Computed values

At the M06-2X level, Cs2SeS2 (Cmc21) (-3% strain applied along the [001] axis) shows a calculated energy band gap of 4.44 eV.

At the DFT-r2SCAN level, ScPbIO6 (P312) shows a calculated energy band gap of 2.44 eV.